Simulation summary

| Crystal | Space group | Case | Theory | Remark | Quadrupole coupling eQVzz/h of ⁴³Ca [MHz] | Net spin on the atom (in its Voronoi cell) [electrons] |
|---|---|---|---|---|---|---|
| rutile SnO2 | No. 136 | point defect Ca_{Sn}, charge -1, spin 1/2, about Cs symmetry, nucleus: Ca with 6 O at 2.19 to 2.37 Å, part of the defect, 2.37 Å from the atom with the most spin | PBEsol on HSE06 geometries | - | -3.09 | -0.004 |
| wurtzite GaN | - | nearest-neighbor Ca_{Ga}–Mg_{Ga} pair, charge -1, spin 1/2, about Cs symmetry, nucleus: Ca with 4 N at 2.21 to 2.26 Å, part of the defect, 2.23 Å from the atom with the most spin | DD-PBE0 on HSE06 geometries | - | -2.94 | 0.046 |
| monoclinic HfO2 | - | nearest-neighbor C_{O}–Ca_{Hf} pair, charge 0, spin 1, on the O site with 3 Hf at a mean 2.08 Å, about C1 symmetry, nucleus: Ca with 6 O at 2.16 to 2.36 Å and 1 C at 2.42 Å, part of the defect, 2.42 Å from the atom with the most spin | PBEsol on HSE06 geometries | - | -2.76 | 0.045 |
| wurtzite AlN | - | nearest-neighbor Ca_{Al}–H_{i} pair, charge -1, spin 1/2, about Cs symmetry, nucleus: Ca with 4 N at 2.19 to 2.24 Å and 1 H at 2.27 Å, part of the defect, 2.27 Å from the atom with the most spin | r²SCAN on HSE06 geometries | this charge is never the stable one | -0.79 | 0.000 |
| monoclinic Ga2O3 | - | nearest-neighbor Ca_{Ga}–F_{O} pair, charge +1, spin 1/2, on the O site with 3 Ga at a mean 1.91 Å and the Ga site with 6 O at a mean 2.00 Å, about C1 symmetry, nucleus: Ca with 5 O at 2.13 to 2.31 Å and 1 F at 2.24 Å, part of the defect, 2.31 Å from the atom with the most spin | DD-PBE0 on HSE06 geometries | - | 4.50 | -0.001 |